Ru(cyclo[C(CHCH3)CHCHCHCH]) adsorbed on Al-terminated RuAl(100)
functional: rev-vdW-DF2
remark: this method missed its lab check
formation energy relative to Ru(s), CH4(g) and H2(g): 6.59 eV

substitutional Cl at the O site in amorphous InGaZnO4, at an O site originally bonded to Ga at 1.93 Å, Zn at 1.95 Å, Ga at 1.97 Å, Fermi level at the conduction band minimum, against ½Cl2 and ½O2
functional: HISS
remark: a learned potential made the glass; not checked against measurements; one site in one model; includes a lasting rearrangement of the glass
formation energy of the defect in the -1 charge state: 2.45 eV

Ir(CH2CHCH2)2 adsorbed on Ir(111) with a precoverage of 3.7 CH3C nm⁻², slab cell with a surface area of 1.61 nm²
functional: r²SCAN+rVV10//rev-vdW-DF2
remark: the same calculation in rev-vdW-DF2 missed its lab check on clean surfaces
formation energy relative to Ir(s), CH4(g) and H2(g): 5.78 eV

RuH adsorbed on CsCl-type RuSi(110) with Ru/Si termination
functional: rev-vdW-DF2
remark: this method missed its lab check
ΔE_form with Ru(s) and H2(g) as reference states: 1.38 eV

CHNC/Co(0001) adsorption system
functional: RPBE//rev-vdW-DF2
remark: the same calculation in rev-vdW-DF2 missed its lab check
formation energy (gas-phase references: CH4, NH3, H2): 4.98 eV

Ti/γ-TiAl(110) (Al termination)
functional: r²SCAN+rVV10//rev-vdW-DF2
remark: the same calculation in rev-vdW-DF2 missed its lab check; the energy of spin polarization is rev-vdW-DF2's; the slab's lower magnetic state isn't used
E_f vs. bulk Ti: 0.61 eV

flake-C10 adsorbed on Ru(0001), flake-C10: two fused rings of six bare carbon atoms
functional: rev-vdW-DF2
remark: this method missed its lab check
formation energy ΔEf with respect to gaseous CH4 and H2: 16.24 eV

SiI2CH3/Mo(110) adsorption system
functional: rev-vdW-DF2
remark: this method missed its lab check
formation energy relative to CH4(g), SiH4(g), HI(g) and H2(g): -2.82 eV

Rh (Fm-3m, No. 225), Rh_{i}, interstitial void site, not a split interstitial, lowest-energy configuration found
functional: DFT-PBEsol
remark: not checked against measurements
formation energy: 6.58 eV

interstitial H near the interface of Si3N4 on Si(001), 0.3 Å into the Si from interface 2, bonded to 1 N at charge +1, bonded to 1 Si at charge -1, Fermi level at the VBM of Si, against H2 molecules
functional: DFT-HSE06
remark: one site in one model; the H stays a proton, with its electrons on the stack's own atoms; not checked against measurements
formation energy, charge state 0: 0.46 eV

W(CH3NCH2) adsorbed on W(110)
functional: rev-vdW-DF2
remark: this method missed its lab check
formation energy relative to W(s), CH4(g), NH3(g) and H2(g): 1.89 eV

interstitial oxygen in amorphous indium gallium zinc oxide (In:Ga:Zn = 4:2:3), at a site where it rests at charge 0 as a peroxide ion, with O bonded to Ga at 1.96 Å, Zn at 2.07 Å, and O bonded to Zn at 2.19 Å, In at 2.29 Å, In at 2.37 Å, Fermi level at the conduction band minimum, against ½O2
functional: DFT-HSE06
remark: a learned potential made the glass; not checked against measurements, and a related check on crystals missed; a single hole may be bound too weakly; one site in one model
formation energy of the defect in the -1 charge state: 1.02 eV